Calculated properties

orthorhombic BaGa2Se4 in Cccm, N substitutional on Se, 8l Wyckoff site, x = 0.24, y = 0.91, z = 0, chemical potential limit most favouring the defect by r2SCAN+rVV10 with HSE06 band edges → formation energy for EF in the middle of the band gap 2.59 eV